Simulation summary

With r2SCAN, we obtain for tetragonal Pa₂MoSi₂ (P4/mbm, No. 127) a N_6d(E_F) of Pa in states/(eV·Pa atom) of 0.42, a N_5f(E_F) of Pa in states/(eV·Pa atom) of 1.28, a N_4d(E_F) of Mo in states/(eV·Mo atom) of 0.65 and a N_3p(E_F) of Si in states/(eV·Si atom) of 0.10.